With HISS, we obtain for a Ga DB (3 N back-bonds) with Si on the Ga site, Si₃N₄ on polar Al₀.₂₅Ga₀.₇₅N, near-interface (0.6 Å inside Al₀.₂₅Ga₀.₇₅N from interface 1, where its (0001) metal face meets Si₃N₄) (remark: one site in one model; shallow levels aren't counted; the defect moves or rebonds away from this site) a stable charge state q at E_F = E_V (Al₀.₂₅Ga₀.₇₅N) of 2 e and a stable charge state at the CBM of Al₀.₂₅Ga₀.₇₅N of 0.00 e.
Calculations on V_Al near the interfaces of SiO₂ on polar-terminated Al₀.₂₅Ga₀.₇₅N (0.6 Å into the Al0.25Ga0.75N from interface 1, the metal face, (0001), of Al0.25Ga0.75N against SiO2, at a site bonded to 3 N + 1 O) with HSE06 (remark: one site in one model; shallow levels aren't counted; the defect moves or rebonds away from this site; includes a wider rearrangement of the stack) yield a stable charge state q at E_F = E_V (Al₀.₂₅Ga₀.₇₅N) of 3 e and a stable charge state at the CBM of Al₀.₂₅Ga₀.₇₅N of -3 e.
With HSE06, we obtain for interstitial H near the interface of Al2O3 on Al0.25Ga0.75N(0001) (5.0 Å into the Al0.25Ga0.75N from interface 2, the N face, (000-1), of Al0.25Ga0.75N against Al2O3, bonded to 1 N at charge +1, bonded to 2 Al + 1 Ga at charge -1) (remark: one site in one model; shallow levels aren't counted) a stable charge state q at E_F = E_V (Al₀.₂₅Ga₀.₇₅N) of 1 e and a stable charge state at the CBM of Al₀.₂₅Ga₀.₇₅N of -1 e.